PBEsol on HSE06 geometries predicts that Sc on Hf's site in monoclinic HfO2 (space group P21/c) (charge 0, spin 1/2, about C1 symmetry, nucleus: O with 2 Hf at 2.14 to 2.23 Å and 1 Sc at 2.19 Å, with the most spin) (remark: a lower, rearranged state exists) has a ¹⁷O hyperfine coupling (Axx + Ayy + Azz)/3 of -18.0 MHz, an A_dip(¹⁷O) (A∥ = A_iso + 2A_dip) of -71.4 MHz, a ¹⁷O quadrupolar coupling constant CQ of -7.62 MHz and an atomic spin population (Voronoi partitioning) of 0.490 electrons.

DD-PBE0 on HSE06 geometries gives F on O's site next to interstitial H in α-quartz SiO2 (space group P3221) (charge -1, spin 1/2, about C1 symmetry, nucleus: O with 2 Si at 1.61 to 1.65 Å, 1.65 Å from the atom with the most spin) (remark: this charge is never the stable one) a ¹⁷O hyperfine coupling (Axx + Ayy + Azz)/3 of -14.2 MHz, an A_dip(¹⁷O) (A∥ = A_iso + 2A_dip) of -2.39 MHz, a ¹⁷O quadrupolar coupling constant CQ of -5.97 MHz and an atomic spin population (Voronoi partitioning) of 0.014 electrons.

r2SCAN on HSE06 geometries gives the Zn vacancy in zincite (zinc oxide) (charge -1, spin 1/2, about Cs symmetry, nucleus: O with 4 Zn at 1.96 to 1.99 Å, 3.01 Å from the atom with the most spin, mean of 2 alike) (remark: in a test radical the isotropic part was over 25% off the all-electron value) a ¹⁷O hyperfine coupling (Axx + Ayy + Azz)/3 of -4.01 MHz and an A_dip(¹⁷O) (A∥ = A_iso + 2A_dip) of -6.80 MHz.

HSE gives the N interstitial in corundum (alumina) (charge +2, spin 1/2, about C1 symmetry, nucleus: O with 4 Al at 1.87 to 1.93 Å, 2.28 Å from the atom with the most spin) (remark: a lower, rearranged state exists) a ¹⁷O hyperfine coupling (Axx + Ayy + Azz)/3 of -10.8 MHz, an A_dip(¹⁷O) (A∥ = A_iso + 2A_dip) of -6.28 MHz, an atomic spin population (Voronoi partitioning) of 0.032 electrons, an atomic s spin population ρs (PAW sphere) of 0.002 electrons and a site-projected net spin of p character (PAW sphere) of 0.028 electrons.

DD-PBE0 on HSE06 geometries gives the N interstitial in monoclinic zirconia (charge -2, spin 1/2, about C1 symmetry, nucleus: O with 3 Zr at 2.05 to 2.19 Å and 1 N at 2.20 Å, 2.2 Å from the atom with the most spin) (remark: this charge is never the stable one) a ¹⁷O hyperfine coupling (Axx + Ayy + Azz)/3 of -42.4 MHz, an A_dip(¹⁷O) (A∥ = A_iso + 2A_dip) of -29.6 MHz, a ¹⁷O quadrupolar coupling constant CQ of 0.92 MHz and an atomic spin population (Voronoi partitioning) of 0.172 electrons.

DD-PBE0 on HSE06 geometries gives an O interstitial in ordered Hf₀.₅Zr₀.₅O₂ (space group Pc, monoclinic) (polar orthorhombic phase, Hf and Zr in alternate (001) planes, charge +1, spin 1/2, about C1 symmetry, nucleus: O with 1 O at 1.31 Å, 1 Hf at 2.14 Å and 1 Zr at 2.21 Å, part of the defect and with the most spin) (remark: this charge is never the stable one) a ¹⁷O hyperfine coupling (Axx + Ayy + Azz)/3 of -38.9 MHz, an A_dip(¹⁷O) (A∥ = A_iso + 2A_dip) of -87.6 MHz and an atomic spin population (Voronoi partitioning) of 0.482 electrons.

DD-PBE0 on HSE06 geometries gives an Os atom occupying a Ga lattice site in InGaZnO₄ (IGZO) (space group P2/m, monoclinic) (Ga and Zn ordered in rows, charge +3, spin 1, about Cs symmetry, nucleus: O with 1 Ga at 1.93 Å, 1 Os at 2.06 Å and 2 Zn at 2.10 Å, 2.06 Å from the atom with the most spin) a ¹⁷O hyperfine coupling (Axx + Ayy + Azz)/3 of 3.04 MHz, an A_dip(¹⁷O) (A∥ = A_iso + 2A_dip) of 1.77 MHz and an atomic spin population (Voronoi partitioning) of 0.034 electrons.

HSE predicts that Cr on In's site in bixbyite In2O3 (space group Ia-3) (charge 0, spin 3/2, on the In site with 6 O at a mean 2.18 Å, about S6 symmetry, nucleus: O with 4 In at 2.13 to 2.22 Å, 4.02 Å from the atom with the most spin, mean of 6 alike) has a ¹⁷O hyperfine coupling (Axx + Ayy + Azz)/3 of -0.23 MHz, an A_dip(¹⁷O) (A∥ = A_iso + 2A_dip) of -0.17 MHz, a ¹⁷O quadrupolar coupling constant CQ of 1.51 MHz, an asymmetry parameter η of 0.46 and an atomic spin population (Voronoi partitioning) of 0.000 electrons.